Simulation summary

[DFT (r2SCAN)] InGeTe3 (R-3): mean electron mass = 0.11 electron masses
[DFT (LDA)] LiNaPb2Cl6 (R3): mean electron mass = 1.25 electron masses
[SCAN] strontium hexafluorogermanate (SrGeF6) (Fm-3m, No. 225): mean electron mass = 0.65 electron masses
[DFT (r2SCAN)] Rb2Hg3Pb2S8 (P-1, No. 2): mean electron mass = 0.49 electron masses
[DFT (LDA)] TiCoP (F-43m, No. 216): mean electron mass = 0.56 electron masses
[PBEsol+D3] RbBeSb (P6_3/mmc, No. 194): mean electron mass = 0.34 electron masses
[DFT-PBEsol] SrLa2SnO6 (R-3): mean electron mass = 0.48 electron masses
[r2SCAN+D3(BJ)] C16H10ZnN4O2 (P-1, No. 2) (remark: doubtful): mean electron mass = 6.34 electron masses